DFT results

ωB97M-V with measured sublimation enthalpies run on reaction Ir(acac)(CO)2(g) + 27/2 H2O2(g) → Ir(s) + 7 CO2(g) + 17 H2O(g), acac: acetylacetonate (remark: this method missed its lab check) finished: reaction enthalpy at 298 K = -44.69 eV
RPBE run on lone molybdenum adatom on a pseudomorphic Re monolayer film on Ru(0001) (remark: not checked against measurements; the added element's arrangement is assumed) finished: hopping diffusion barrier in the easiest direction = 0.466 eV
rev-vdW-DF2//r2SCAN+rVV10 run on clean (100)-oriented TiN surface, pyridine adsorbed, surface cell area 1.16 nm² (remark: not checked against measurements) finished: molecular adsorption energy (negative if bound) = -0.94 eV
PBEsol at r2SCAN's lattice run on 4H-SiC (space group P63mc), P on Si's site, 4H polytype, charge +1, C3v symmetry finished: mean distance from P to 4 C neighbours (for the defect's P) = 1.819 Å
r2SCAN+rVV10//rev-vdW-DF2 run on reaction cyclo[C(CH2CH3)(O)CHCHCHCHCH]* → PhEt* + O* on Mo(321), PhEt: ethylbenzene (remark: not checked against measurements) finished: reaction energy (each species adsorbed separately) = -1.63 eV
PBEsol on r2SCAN+rVV10 geometries run on TiO₂ in the rutile structure with Gd on 2 of the Ti sites and 1 O site left vacant in 12 formula units, lowest-energy configuration found, relaxed to zero stress, space group P1, parent rutile axes with a ≤ b (remark: not checked against measurements; the rutile cell is partly reconstructed; the rutile cell can't hold a distortion that may lower it) finished: mean Born effective charge of O along a = -2.68 e, mean Born effective charge of O along b = -2.67 e, mean Born effective charge of O along c = -3.10 e
LAK on r2SCAN geometries run on indium zinc oxide (amorphous, 1 In per 2 Zn), In atom (neighbours O at 2.11, 2.14, 2.14, 2.17 and 2.27 Å; H at 2.18 Å; nearest metal Zn at 3.03 Å; 2.18 Å from the defect) at interstitial H (charge 0; as H on metal; nearest metals Zn at 1.7 Å, In at 2.2 Å, Zn at 2.3 Å, Zn at 2.7 Å and In at 3.2 Å) (remark: a learned potential made the glass; the structure isn't a minimum in HSE06; this form is never the stable one in HSE06) finished: net s spin on the atom (in its PAW sphere) = -0.005 electrons, net p spin on the atom (in its PAW sphere) = -0.005 electrons, net d spin on the atom (in its PAW sphere) = 0.006 electrons
r2SCAN+rVV10 run on polar orthorhombic (Pca21) Hf0.5Zr0.5O2 with Gd on 6.25% of the cation sites and compensating vacancies on 1.56% of the O sites, clamped to the polar phase's (111) plane at -1% biaxial strain, in its own lowest orientation, one quasi-random Hf15Zr15Gd2O63 cell (remark: not checked against measurements) finished: energy relative to the polar Pca21 film = 0.0 meV per formula unit
LAK with a full core hole on r2SCAN geometries run on InGaZnO₄ in the amorphous state, O atom (neighbours Ga at 1.90 Å (which has 4 O), Ga at 1.90 Å (4 O), Zn at 2.09 Å (4 O), Zn at 2.20 Å (5 O); 2.72 Å from the defect) at an O vacancy (charge +2; the missing O was bonded to 1 Ga and 3 Zn; nearest metals Zn at 2.1 Å, Zn at 2.6 Å, Zn at 2.7 Å, Ga at 2.9 Å and In at 3.5 Å), convolved with a 1 eV broadening function, energies calibrated on the observed peak of ZnO (remark: such values missed their lab check; a learned potential made the glass) finished: onset of the O K-edge absorption (where the cross-section reaches 0.25 Mb) = 531.68 eV, centroid of the O K-edge absorption (over 528 to 548 eV) = 538.87 eV, peak energy of the O K-edge absorption (1st of 4 peaks) = 535.3 eV, peak energy of the O K-edge absorption (2nd of 4 peaks) = 538.4 eV, peak energy of the O K-edge absorption (3rd of 4 peaks) = 540.8 eV, peak energy of the O K-edge absorption (4th of 4 peaks) = 543.0 eV
GGA-PBEsol run on polar orthorhombic (Pca21) HfO2 with Ce on 6.25% of the cation sites, (111) film at 0% biaxial strain, one quasi-random Hf30Ce2O64 cell, uniform polarization reversal with oxygen crossing the cation planes, through Pbcm (remark: not checked against measurements) finished: switching barrier = 168.6 meV per formula unit, energy of the reversed state relative to the start, with the dopants left in place = -0.1 meV per formula unit, spontaneous polarization (half the charge switched along c) = 69.3 μC/cm²
a collision-limit estimate on r2SCAN-D4//PBE0-D3(BJ) run on the gas-phase reaction CoEt(CO)4 → CoEt(CO)3 + CO (remark: not checked against measurements) finished: log10 of an upper bound on the high-pressure rate constant in s⁻¹ (200 °C) = 5.1, log10 of an upper bound on the high-pressure rate constant in s⁻¹ (300 °C) = 7.3, log10 of an upper bound on the high-pressure rate constant in s⁻¹ (400 °C) = 8.8
r2SCAN + spin-orbit coupling run on Rh6Sn4B (space group P63/mmc), r2SCAN structure finished: ballistic conductance per area (across the (0001) plane) = 0.282 ×10¹⁵ S/m², ballistic conductance per area (across the (10-10) plane) = 0.176 ×10¹⁵ S/m², ballistic conductance per area (across the (11-20) plane) = 0.176 ×10¹⁵ S/m², ballistic conductance per area (across the (10-11) plane) = 0.187 ×10¹⁵ S/m²
PBEsol on HSE06 geometries run on beta-Si₃N₄, Cᵢ, charge 0, spin 1, about Cs symmetry, nucleus: C with 1 N at 1.40 Å and 3 Si at 1.86 Å, part of the defect, 1.4 Å from the atom with the most spin finished: isotropic ¹³C hyperfine coupling a = -16.1 MHz, axial ¹³C hyperfine coupling b (A∥ = a + 2b) = -1.02 MHz, net spin on the atom (in its Voronoi cell) = 0.138 electrons
r²SCAN run on hydrogen interstitial defect in amorphous In-Ga-Zn oxide of metal composition In:Ga:Zn = 3:2:1, 174-atom model no. 3, E_F = E_CBM, chemical potential from ½H₂ (remark: a learned potential made the glass; not checked against measurements) finished: formation energy at the most stable site (charge +1) = -1.33 eV, formation energy at the most stable site (charge -1, counting only the hydride at -1) = 1.21 eV
a mean-field microkinetic model on optB88-vdW//rev-vdW-DF2 (worse than guessing on published processes) run on thermal ALD of IrSi on Si-terminated IrSi(011) (axes b < a < c) from Ir(acac)3, then SiHCl3, then H2, doses: 10 Pa for 2 s then 100 Pa for 10 s then 100 Pa for 10 s, with 5 s purges, acac: acetylacetonate (remark: this model missed its lab check; growth from the precursor alone may be false; the model has no sink for the precursor's carbon, so any that stays limits growth; some by-products' volatility is assumed) finished: lowest temperature of the ALD window (scanned from 50 to 400 °C) = 350 °C
dielectric-dependent r2SCAN hybrid on r2SCAN geometries run on GaN (space group P63mc), Frank–Shockley partial, Burgers vector 1/6⟨2-203⟩, line along ⟨11-20⟩, fault plane (0001), core structure: 5/7 ring, with every atom fourfold, dipole array with cores 16 Å apart (remark: the same calculation in HSE06 missed its lab check) finished: highest filled level above the bulk valence band (over both cores, with a bulk gap of 3.7 eV) = 1.91 eV, lowest empty level above the bulk valence band (over both cores, with a bulk gap of 3.7 eV) = 3.29 eV
binary-encounter-Bethe (BEB) theory on Hartree-Fock orbitals with an ωB97M-V threshold run on gaseous Si(O)Me2, name: dimethyloxosilicon (remark: not checked against measurements) finished: total electron-impact ionization cross section at 70 eV = 9.95 Å², total electron-impact ionization cross section at 100 eV = 9.78 Å², total electron-impact ionization cross section at 200 eV = 7.85 Å², total electron-impact ionization cross section at 500 eV = 4.63 Å², total electron-impact ionization cross section at 1000 eV = 2.81 Å²
r2SCAN-D4//ωB97X-D3(BJ) run on the gas-phase dissociative electron attachment e⁻ + IrCp(NH3) → IrCp⁻ + NH3 (remark: not checked against measurements) finished: thermochemical threshold energy at 0 K = 0.40 eV
a collision-limit estimate on ωB97M(2)//PBE0-D3(BJ) run on gas-phase reaction AsPhCl2 → AsCl2 + Ph (remark: not checked against measurements) finished: log10 of an upper bound on the high-pressure rate constant in s⁻¹ (200 °C) = -15.1, log10 of an upper bound on the high-pressure rate constant in s⁻¹ (300 °C) = -9.1, log10 of an upper bound on the high-pressure rate constant in s⁻¹ (400 °C) = -4.9
PBE0-D3(BJ)//ωB97X-D3(BJ) run on NiPr₂⁺ (rearranged structure) + SnCl₃⁻ ion-pair channel of electron collisions with SnCl₃(NiPr₂) in the gas phase (remark: not checked against measurements) finished: thermochemical threshold energy at 0 K = 3.55 eV
ωB97X-D3(BJ) run on gaseous FeH⁻, quintet, anion of: iron monohydride finished: Hirshfeld charge on the Fe atom = -0.73 e, Hirshfeld charge on the H atom = -0.27 e, Hirshfeld spin population on the Fe atom = 3.92, Hirshfeld spin population on the H atom = 0.08
B2GP-PLYP-D3(BJ)//ωB97X-D3(BJ) run on dissociation of gaseous Mo(C₂H₄)(CO)₃ into Mo(CO)₃ and C₂H₄ (remark: not checked against measurements) finished: bond dissociation energy at 0 K = 1.34 eV
ωB97M-V//ωB97X-D3(BJ) run on OH⁻ formation from HONO by gas-phase DEA with loss of neutral NO, parent molecule: nitrous acid (remark: not checked against measurements) finished: thermochemical threshold energy at 0 K = 0.36 eV
PBE0-D3(BJ)//ωB97X-D3(BJ) run on the gas-phase dissociative ionization e⁻ + ReO → Re⁺ + O + 2 e⁻ (remark: not checked against measurements; a ground state's spin is unsure; lacks the spin-orbit correction) finished: thermochemical threshold energy at 0 K = 12.44 eV
HSE run on wurtzite AlN with Er on 50% of the cation sites, stress-free, one quasi-random Al24Er24N48 cell, single domain (remark: not checked against measurements) finished: piezoelectric constant e33 = 2.61 C/m², piezoelectric constant e31 = -0.73 C/m², piezoelectric constant e15 = -0.22 C/m², piezoelectric constant e31,f of a clamped film = -2.52 C/m²
PBE0-D3(BJ)//ωB97X-D3(BJ) run on gas-phase EI fragmentation pathway W(CO)₂(N₂) + e⁻ → [W(CO)₂]⁺ + N₂ + 2e⁻ (remark: not checked against measurements; a ground state's spin is unsure) finished: thermochemical threshold energy at 0 K = 8.88 eV
r2SCAN on HSE06 geometries run on diamond cubic Si (space group Fd-3m), In on Si's site next to Zn on Si's site, charge 0, spin 1/2, about Cs symmetry, nucleus: Si with 4 Si at 2.35 to 2.36 Å, 3.79 Å from the atom with the most spin, mean of 2 alike (remark: the cell is far too small for this state) finished: net spin on the atom (in its Voronoi cell) = 0.018 electrons
r²SCAN run on wurtzite ZnO co-doped with Li (8.33% of cation sites) and In (8.33% of cation sites), zero stress, single Zn₄₀Li₄In₄O₄₈ SQS, homogeneous polarization switching via the nonpolar h-BN-like phase (remark: the same calculation in r2SCAN+rVV10 missed its lab check; real films switch at far lower fields) finished: intrinsic coercive field from the path's steepest slope (forward) = 12.6 MV/cm, intrinsic coercive field from the path's steepest slope (backward) = 11.6 MV/cm
PBE0-D3(BJ)//ωB97X-D3(BJ) run on gaseous CoF(CO), name: carbonylfluorocobalt (remark: not checked against measurements; the double hybrid and the other functionals disagree) finished: vertical electron affinity = 1.21 eV, anion vertical detachment energy = 1.65 eV
r2SCAN+rVV10 run on isolated slab with 5 metal-atom layers built from bulk ferroelectric Pca21 Hf₀.₅Zr₀.₅O₂ in the (111) orientation, polar axis c, Hf and Zr in alternate planes, with 1 × (O replaced by N on the positive face and O replaced by F on the negative face) per 45 Å² cell (remark: not checked against measurements) finished: effective coordination number in cation layer 1 (counted from the polarization's positive face) = 5.6, effective coordination number in cation layer 2 (counted from the polarization's positive face) = 6.8, effective coordination number in cation layer 3 (counted from the polarization's positive face) = 6.8, effective coordination number in cation layer 4 (counted from the polarization's positive face) = 6.8, effective coordination number in cation layer 5 (counted from the polarization's positive face) = 5.9
ωB97M-V//ωB97X-D3(BJ) run on the gas-phase dissociation ZrCl2Br⁺ → ZrClBr⁺ + Cl (remark: not checked against measurements) finished: dissociation energy at 0 K = 4.59 eV
r²SCAN run on corundum-type Ga₂O₃, B_{Ga} (remark: this charge state isn't settled) finished: distance from the B atom to its nearest neighbour, O (charge +4) = 1.39 Å, displacement of the B atom from the lattice site (charge +4) = 0.94 Å, distance from the B atom to its nearest neighbour, O (charge +3) = 1.43 Å, displacement of the B atom from the lattice site (charge +3) = 0.83 Å, distance from the B atom to its nearest neighbour, O (charge +1) = 1.41 Å, displacement of the B atom from the lattice site (charge +1) = 0.78 Å